Computed values

r2SCAN run on Cs₂LiMn₃F₁₂ [No. 166] finished: highest magnetic moment on any atom = 3.20 μ_B
r²SCAN+U run on LaCrTeO₆ [No. 163] finished: highest magnetic moment on any atom = 2.43 μ_B, net magnetization = 0.00 T, magnetic energy difference ΔE = E_other − E_FM (lowest-energy other order) = -5 meV per magnetic atom